Q: What does DFT (PBEsol) give for orthorhombic Na2MgIBr3 [Immm] (P = 1.5 GPa)?
A: The strong-absorption onset (α = 10 μm⁻¹) is 4.551 eV, the optical reflectance for 589 nm light is 10.56 %, the index of refraction n for 589 nm light is 1.963, the extinction coefficient at 589 nm is 0.000, the index of refraction n for 193 nm light is 2.525 and the extinction coefficient at 193 nm is 1.049.

Q: What does HSE12 give for monoclinic intermetallic IrPt5 [C2/m] (P = 12 GPa)?
A: The mean atomic volume is 14 Å3/atom.

Q: What does r2SCANh give for orthorhombic KCO2H [Cmcm] (-2% biaxial strain parallel to (100))?
A: The calculated minimum direct band gap is 5.848 eV and the median photon energy of the optical transitions is 14.45 eV.

Q: What does PET-OMat-S (machine-learned potential) give for hexagonal tantalum cobalt boride (TaCo3B2) [P6/mmm]?
A: The Voigt–Reuss–Hill shear modulus is 161.7 GPa, the Young's modulus E in the Hill approximation is 405.6 GPa, the C11 is 452.4 GPa, the C12 is 135.2 GPa, the C13 is 210.9 GPa and the C33 is 463.3 GPa.

Task: estimate the PET-OMAD-S (machine-learned potential) result for tetragonal Rb2CdGeTe4 [I-42m].
Answer: Voigt–Reuss–Hill shear modulus 9.29 GPa, Young's modulus E in the Hill approximation 23.70 GPa, C11 29.76 GPa, C12 10.35 GPa, C13 9.01 GPa and C33 44.72 GPa

Q: What does MGGAC give for tetragonal intermetallic Pd2CuGa [P4/mmm] (+1.6% biaxial strain parallel to (001))?
A: The electronic DOS in a window of about ±0.2 eV centered on the Fermi energy is 0.204 states/eV per atom and the average vF is 6.452 10⁵ m/s.

Q: What does MACE-MPA-0 (machine-learned potential) give for cubic nickel cobalt silicide (Ni2CoSi) [F-43m]?
A: The mean atomic volume is 11 Å3/atom.

Q: What does DFT (PBEsol) give for monoclinic MgHgZn2TeSe3 [Cm] (+1.5% biaxial strain parallel to (001))?
A: The mean atomic volume is 26 Å3/atom.

Q: What does DFT (r2SCAN) give for trigonal TaWSi2C4 [P3m1]?
A: The electronic DOS in a window of about ±0.2 eV centered on the Fermi energy is 0.284 states/eV per atom.

Task: estimate the DFT (r2SCAN) result for monoclinic cupric oxide [C2/m].
Answer: ΔEf -0.6 eV/atom
When CuO (tenorite, C2/c) is measured, the formation enthalpy is -157.3 kJ/mol, or -0.8152 eV/atom (298 K).

Task: estimate the LAK result for tetragonal intermetallic SrBaBi [I4/mmm] (remark: doubtful: it includes the strain energy of another functional's geometry).
Answer: ΔEf -0.8 eV/atom

Task: estimate the OFR2 result for orthorhombic indium bismuth sulfide (InBi2S4) [Pbam].
Answer: electronic DOS in a window of about ±0.4 eV centered on the Fermi energy 0.394 states/eV per atom